* trigonal Sn2Ge4SeTe5 [P3m1, no. 156]: TASK hole conductivity effective mass (directional harmonic mean) 0.120 m₀
* Al4BP5 [R3m]: GGA-PBEsol hole conductivity effective mass (directional harmonic mean) 0.337 m₀
* tetragonal ZnAlBO4 [I-4, no. 82]: HSE06 hybrid DFT (remark: doubtful) hole conductivity effective mass (directional harmonic mean) 3.335 m₀
* trigonal Pb2CdSe2Te [P-3m1, no. 164]: r2SCAN-L hole conductivity effective mass (directional harmonic mean) 0.565 m₀
* cubic RbLiSeO4 [F-43m, no. 216]: r2SCAN meta-GGA (remark: doubtful) hole conductivity effective mass (directional harmonic mean) 2.316 m₀
* InGaS2 [Pmn21]: DFT-LDA hole conductivity effective mass (directional harmonic mean) 0.396 m₀, polycrystalline shear modulus in the Voigt-Reuss-Hill approximation 28.44 GPa, Young's modulus (Voigt–Reuss–Hill average) 70.24 GPa, Poisson's ratio ν_H in the Hill approximation 0.235, polycrystalline longitudinal sound velocity 4.018 km s⁻¹
* NaAgSe [Cmme]: GGA-PBEsol hole conductivity effective mass (directional harmonic mean) 1.010 m₀, polycrystalline shear modulus in the Voigt-Reuss-Hill approximation 5.95 GPa, Young's modulus (Voigt–Reuss–Hill average) 16.53 GPa
* monoclinic NaAsS2 [Pm, no. 6]: WC (remark: doubtful) hole conductivity effective mass (directional harmonic mean) 0.230 m₀
* monoclinic SbAsTeSe2 [Cm, no. 8]: r2SCAN+D3(BJ) (remark: doubtful) hole conductivity effective mass (directional harmonic mean) 0.290 m₀
* Mg4ZnTe5 [R3m]: r2SCAN meta-GGA hole conductivity effective mass (directional harmonic mean) 0.423 m₀
* monoclinic K2YCoO4 [Pm, no. 6]: r2SCAN meta-GGA (remark: doubtful) hole conductivity effective mass (directional harmonic mean) 4.609 m₀
* cubic MgSiF6 [Fm-3m, no. 225]: HSE06 hybrid DFT (remark: doubtful) hole conductivity effective mass (directional harmonic mean) 2.692 m₀